Calculations on WNbNaO<sub>6</sub> in P-42<sub>1</sub>m, no. 113 (+1% biaxial strain in the (001) plane) with GW (G₀W₀@HSE06) yield a calculated minimum direct band gap of 4.352 eV.
Calculations on CaO6Cl2 in C2/c (on the lattice of CaO6Br2) with r2SCAN yield a calculated minimum direct band gap of 5.502 eV.
Calculations on Ge<sub>6</sub>SSe<sub>3</sub>Te<sub>2</sub> in P3m1, no. 156 with HSE06 yield a calculated minimum direct band gap of 0.975 eV.
Calculations on ZnInCsSe<sub>2</sub> in Cmme, no. 67 with evGW0@r2SCAN yield a calculated minimum direct band gap of 0.608 eV.